non-crystalline InGaZnO4 formed by cooling at 270 kelvin per picosecond, O atom (neighbours Zn at 1.91 Å (which has 4 O), Zn at 1.92 Å (4 O), Zn at 1.97 Å (4 O), Zn at 2.08 Å (4 O)), undefected host, quenched structure no. 2, broadening width 1 eV, energies corrected to reproduce the experimental peak in ZnO
functional: r²SCAN with a full core hole
remark: such values missed their lab check; a learned potential made the glass
E_onset (O K-edge, σ = 0.25 Mb): 532.26 eV
center of mass of the O K-edge XAS spectrum between 528 and 548 eV: 538.56 eV
O K-edge XAS peak position (1st of 3 peaks): 534.8 eV
O K-edge photoabsorption peak location (no. 2 of 3): 538.0 eV
energy of the 3rd of 3 peaks in the O K-edge XAS spectrum: 545.6 eV